DFT results

Formula  System  Functional  Result
MnCl2(10-14)  top Mn atom (originally bonded to 5 Cl) carrying 2 HCOO (the surface has 2 Cl fewer), 1.58 nm² cell  r2SCAN+rVV10  Bader charge of the Mn atom 1.46 e; total Bader charge of the ligands -1.57 e; outward displacement of the Mn atom 0.08 Å; length of the Mn atom's shortest bond to the surface 2.37 Å; number of the Mn atom's remaining bonds to the surface 3
rhombohedral InSe  interstitial Mn atom  r2SCAN+rVV10  Bader charge of the Mn atom (defect charge +2) 1.22 e; Bader charge of the Mn atom (defect charge +1) 1.13 e; Bader charge of the Mn atom (defect charge 0) 1.11 e